Simulation summary

## Mn<sub>13</sub>Fe<sub>3</sub> (Amm2), -2.4% biaxial strain in the (100) plane
SevenNet-0 (machine-learned potential) results
energy relative to the unstrained structure: 5.701 meV per atom
mean biaxial stress (tension positive): -3.734 GPa

## Mg<sub>6</sub>CuGa (Amm2), +0.75% shear strain between [100] and [010]
MACE-MPA-0 (machine-learned potential) results
energy relative to the unstrained structure: 0.085 meV per atom
shearing stress (τ): 0.179 GPa

## ordered Hf<sub>0.5</sub>Ti<sub>0.5</sub>S<sub>1.5</sub>Se<sub>0.5</sub> (Cm), +5.4% shear strain between [001] and [010]
rev-vdW-DF2 results
energy relative to the unstrained structure: 9.394 meV per atom
shearing stress (τ): 2.803 GPa

## La<sub>4</sub>OsRhFe<sub>2</sub>Si<sub>8</sub> (Cm), +0.5% biaxial strain in the (001) plane
PET-OMat-S (machine-learned potential) results
energy relative to the unstrained structure: 0.628 meV per atom
mean biaxial stress (tension positive): 1.071 GPa

## Pt6ZnSb (P4/mmm), +2.4% biaxial strain in the (001) plane
r2SCAN results
remark: doubtful
energy relative to the unstrained structure: 12.37 meV per atom

## Mg4HgPbSe4Te2 (Cm), +1.5% biaxial strain in the (010) plane
CHGNet 0.3.0 (machine-learned potential) results
energy relative to the unstrained structure: 0.781 meV per atom
mean biaxial stress (tension positive): 0.280 GPa

## digallium trisulfide (Ga<sub>2</sub>S<sub>3</sub>) (I4<sub>1</sub>md), -1% uniaxial strain along [001]
PET-OMat-S+D3(BJ) (machine-learned potential) results
energy relative to the unstrained structure: 0.356 meV per atom
σ<sub>uniaxial</sub> (tensile > 0): -0.469 GPa

## BeTe (F-43m), +1.6% biaxial strain in the (111) plane, other dimensions held
GFN1-xTB (tight binding) results
energy relative to the unstrained structure: 7.517 meV per atom
mean biaxial stress (tension positive): 3.401 GPa

## PtPd3Ni4 (I4/mmm), +3% biaxial strain in the (001) plane, other dimensions held
EAM (force field) results
energy relative to the unstrained structure: 23.73 meV per atom
mean biaxial stress (tension positive): 9.092 GPa

## WV<sub>4</sub> (I4/m), +1% biaxial strain in the (001) plane
PET-OMAD-S (machine-learned potential) results
energy relative to the unstrained structure: 1.838 meV per atom
mean biaxial stress (tension positive): 2.197 GPa

## Ba<sub>2</sub>Mg<sub>2</sub>Sb<sub>3</sub> (C2/m), +1% uniaxial strain along [001], other dimensions held
PET-OMat-S (machine-learned potential) results
energy relative to the unstrained structure: 0.670 meV per atom
σ<sub>uniaxial</sub> (tensile > 0): 0.615 GPa

## Nb2RuIrO8 (Imm2), +1% biaxial strain in the (001) plane
MACE-MPA-0 (machine-learned potential) results
energy relative to the unstrained structure: 1.982 meV per atom
mean biaxial stress (tension positive): 2.765 GPa

## rhodium monogermanide (RhGe) (Pnma), +0.75% shear strain between [010] and [001]
PET-MAD-S 1.6 (machine-learned potential) results
energy relative to the unstrained structure: 0.148 meV per atom
shearing stress (τ): 0.452 GPa

## SrCuInS<sub>3</sub> (Cmcm), -1.5% uniaxial strain along [001]
MACE-MPA-0+D3(BJ) (machine-learned potential) results
energy relative to the unstrained structure: 1.107 meV per atom
σ<sub>uniaxial</sub> (tensile > 0): -1.184 GPa

## Zr<sub>6</sub>GaP<sub>2</sub> (P-62m), +1.5% biaxial strain in the (0001) plane
PET-OMat-S (machine-learned potential) results
energy relative to the unstrained structure: 5.180 meV per atom
mean biaxial stress (tension positive): 2.884 GPa

## cubic monocalcium silicate perovskite (Pm-3m), -3% uniaxial strain along [001]
rigid-ion Morse (force field) results
energy relative to the unstrained structure: 4.198 meV per atom
σ<sub>uniaxial</sub> (tensile > 0): -4.724 GPa

## antiperovskite Ti<sub>3</sub>InN, +2.4% biaxial strain in the (111) plane
mBEEF results
energy relative to the unstrained structure: 4.734 meV per atom
mean biaxial stress (tension positive): 3.088 GPa

## Cu2O (Imma), +0.5% biaxial strain in the (010) plane
r2SCAN results
energy relative to the unstrained structure: 0.017 meV per atom
mean biaxial stress (tension positive): 0.294 GPa

## Ti<sub>3</sub>RuCoCu (I4/mmm), +0.75% biaxial strain in the (001) plane
PET-OMat-S (machine-learned potential) results
energy relative to the unstrained structure: 0.976 meV per atom
mean biaxial stress (tension positive): 1.480 GPa

## cinnabar (mercury(II) sulfide) (P3<sub>2</sub>21), +0.75% biaxial strain in the (11-20) plane
LDA results
energy relative to the unstrained structure: 0.761 meV per atom
mean biaxial stress (tension positive): 0.752 GPa

## Sc5Co4Pd (P4/mmm), -2% biaxial strain in the (001) plane
r2SCAN results
remark: doubtful
energy relative to the unstrained structure: 9.222 meV per atom

## SrV<sub>10</sub>O<sub>15</sub> (Cmce), +3% uniaxial strain along [010], other dimensions held
MACE-MPA-0 (machine-learned potential) results
remark: doubtful: it relaxed to a cell whose proportions differ from the given one's by over 8%
energy relative to the unstrained structure: 7.149 meV per atom
σ<sub>uniaxial</sub> (tensile > 0): 6.579 GPa

## In4GaAlN6 (P3), +3% shear strain between [11-20] and [1-100]
CHGNet 0.3.0 (machine-learned potential) results
energy relative to the unstrained structure: 1.458 meV per atom
shearing stress (τ): 1.098 GPa

## Pd<sub>6</sub>NiBi (P4/mmm), +1% uniaxial strain along [001]
LDA results
energy relative to the unstrained structure: 0.319 meV per atom
σ<sub>uniaxial</sub> (tensile > 0): 0.547 GPa